Computed values

We ran DFT (r2SCAN) on B$_2$O$_3$ (Cmcm, No. 63) and found that its bulk elastic modulus is 51 GPa. Experimentally, B2O3 (amorphous) has a bulk modulus of 13 GPa (adiabatic).